r2SCAN + spin-orbit coupling gives BaPo(BO3)2 [R-3] a valence-band spin splitting of 0.00 meV, a valence-band spin-splitting coefficient α of 0.00 eV Å, a magnitude of the conduction-band spin splitting of 0.00 meV and a CB spin-splitting coefficient α of 0.00 eV Å. r2SCAN + spin-orbit coupling predicts that C₆H₆AgN₃O₄ [P2₁/c, No. 14] has a valence-band spin splitting of 0.00 meV, a valence-band spin-splitting coefficient α of 0.00 eV Å, a magnitude of the conduction-band spin splitting of 0.00 meV and a CB spin-splitting coefficient α of 0.00 eV Å.